* cubic yttrium copper oxide YCu<sub>6</sub>O<sub>8</sub> (Fm-3m), N at the O position (N<sub>O</sub>), 1 of 32 replaced: DFT-LDA average DOS within approximately ±0.4 eV of the Fermi level 0.464 states/eV per atom
* tetragonal MgLaSn<sub>6</sub> intermetallic (P4/mmm): r²SCAN+D3(BJ) average DOS within approximately ±0.4 eV of the Fermi level 0.417 states/eV per atom
* cubic MgLi<sub>3</sub> intermetallic (Pm-3m), Pb at the Li position (Pb<sub>Li</sub>), 1 of 24 replaced: HSE06 hybrid DFT average DOS within approximately ±0.4 eV of the Fermi level 0.334 states/eV per atom
* tetragonal zirconium nickel silicide ZrNi<sub>2</sub>Si<sub>2</sub> (I4/mmm), Mo at the Zr position (Mo<sub>Zr</sub>), 1 of 5 replaced: DFT (PBEsol) average DOS within approximately ±0.4 eV of the Fermi level 0.582 states/eV per atom